Pd3RhTe6 (R3, rhombohedral), Cl on the Te site (site 2 of 2), 1-in-18 replacement / DFT-r2SCAN / substitution energy: -0.41 eV
Pb5SnTe6 (P2/m), neutral Pb vacancy (site 2 of 3), 24-atom cell, from the pure elements / DFT-r2SCAN / defect formation energy: 1.99 eV